RPBE predicts that Mn replacing Si at the (011) twin boundary of C54-type TiSi2 (0.88 solute atoms per nm², with a the shortest axis and c the longest) (remark: not checked against measurements) has a most-stable-site segregation energy, bulk TiSi2 same-site reference, negative when bound of -0.42 eV.